Computed values

Compound & Space group & Theory & Current spin polarization (I$_{maj}$ − I$_{min}$)/(I$_{maj}$ + I$_{min}$) [%] \\
\hline
tetragonal Ta$_{5}$GeB$_{2}$ & I4/mcm, tetragonal & DFT (PBE) & 0.0 \\